At the r2SCAN+rVV10 level, Ta3Te4Se2 (space group C2/m) shows a shear modulus of 25 GPa and a Young's modulus (Y) of 62 GPa.

According to r2SCAN+rVV10, Ag13Zn2 (space group C2/m) has a shear modulus of 31 GPa and a Young's modulus (Y) of 86 GPa.